Li3WO3F3 (Cm); r²SCAN+rVV10; calculated lowest direct bandgap: 1.81 eV
Sr2CmTaO6 (P21, monoclinic); HSE06; calculated lowest direct bandgap: 5.80 eV
CuSe2Cl6 (P-1, triclinic); r²SCAN+rVV10; calculated lowest direct bandgap: 0.79 eV
ReLiO3 (R3c, rhombohedral); HSE06; calculated lowest direct bandgap: 0.79 eV
Hf3Se2S4 (C2/m); HSE06; calculated lowest direct bandgap: 1.81 eV
Pt2PbI6 (P-1, triclinic); HSE06; calculated lowest direct bandgap: 1.72 eV
Sc(CN2)Br (Pmma); HSE06; calculated lowest direct bandgap: 3.27 eV
CuTeSBr (P21/c, monoclinic); HSE06; calculated lowest direct bandgap: 2.14 eV; calculated energy gap including spin-orbit interaction: 1.97 eV
Au3TlSe2 (R-3m, rhombohedral); r²SCAN+rVV10; calculated lowest direct bandgap: 1.22 eV
NaN3 (sodium azide) (R-3m, rhombohedral); r²SCANh; calculated lowest direct bandgap: 5.74 eV; density: 1.89 g/cc; vs observed: density 1.846 g/cm³ (hexagonal, 293 K)
CdNa2Se2 (Ibam, orthorhombic); HSE06; calculated lowest direct bandgap: 2.19 eV
BeCu2I4 (I-4, tetragonal); HSE06+D3; calculated lowest direct bandgap: 3.88 eV; density: 5.58 g/cc; energy relative to competing phases: -6 meV atom⁻¹
FeAg2O3 (C2, monoclinic); r²SCAN; calculated lowest direct bandgap: 0.23 eV
Ba2Li2O3 (I213, cubic); HSE06; calculated lowest direct bandgap: 3.32 eV; density: 4.36 g/cc; energy relative to competing phases: 92 meV atom⁻¹
Au2KRbTe2 (Amm2, orthorhombic); HSE06; calculated lowest direct bandgap: 2.81 eV
Hg2CuAsSe4 (Cm, monoclinic); HSE06; calculated lowest direct bandgap: 1.66 eV; calculated energy gap including spin-orbit interaction: 1.45 eV
Ba3MgTa2O9 (P-3m1); r²SCANh; calculated lowest direct bandgap: 4.92 eV; calculated energy gap including spin-orbit interaction: 4.66 eV; density: 7.65 g/cc; energy relative to competing phases: -70 meV atom⁻¹; vs observed: density 7.636 g/cm³ (1:2 ordered hexagonal perovskite, theoretical density from lattice parameters)
ThI3Br (P41, tetragonal); HSE06; calculated lowest direct bandgap: 2.94 eV
ReCs2I6 (Fm-3m, cubic); r²SCAN+rVV10; calculated lowest direct bandgap: 1.39 eV
KPrGeSe4 (P21); HSE06 (remark: 4f levels left out); calculated lowest direct bandgap: 2.64 eV
Na2CsH3 (Immm, orthorhombic); HSE06; calculated lowest direct bandgap: 4.37 eV
LiSbO3 (lithium metaantimonate) (C2/m, monoclinic); HSE06; calculated lowest direct bandgap: 4.82 eV
SnMgTl2Se4 (P42/mcm, tetragonal); HSE06; calculated lowest direct bandgap: 1.40 eV
PtMg6O8 (Cmmm, orthorhombic); HSE06; calculated lowest direct bandgap: 4.25 eV
glauberite sodium calcium sulfate; r²SCAN0; calculated lowest direct bandgap: 9.04 eV; density: 2.85 g/cc; energy relative to competing phases: 1 meV atom⁻¹; vs observed: density 2.85 g/cm³ (glauberite)
hexagonal lithium tetrahydridoborate (P63mc, hexagonal); HSE06; calculated lowest direct bandgap: 8.50 eV
Sr3Fe2O5 (Immm); HSE06+D3; calculated lowest direct bandgap: 2.27 eV; density: 5.38 g/cc
BaSeF (C2/m, monoclinic); HSE06; calculated lowest direct bandgap: 2.98 eV
SbF3 (R3m); HSE06; calculated lowest direct bandgap: 6.93 eV
Rb2LiCrF6 (Fm-3m); r²SCAN+U; calculated lowest direct bandgap: 4.02 eV
Mn2O3 (R-3); HSE06; calculated lowest direct bandgap: 2.22 eV; vs observed: Mn2O3 (ζ, perovskite, P-1): band gap 0.45 eV (direct)
InKS2 (R-3m, rhombohedral); HSE06; calculated lowest direct bandgap: 3.11 eV